PBEsol on HSE06 geometries gives a zirconium-on-hafnium substitution in ferroelectric orthorhombic HfO$_2$ (charge -1, spin 1/2, about C1 symmetry, nucleus: Hf with 7 O at 2.05 to 2.23 Å, 3.39 Å from the atom with the most spin) (remark: hardly checked against measurements for such a metal; the electron may be partly the host's own; the isotropic part lacks core polarization) a Hf-177 isotropic HFCC of -4.34 MHz and an axial part (A∥ − A$_{iso}$)/2 of the ¹⁷⁷Hf hyperfine tensor of 1.41 MHz.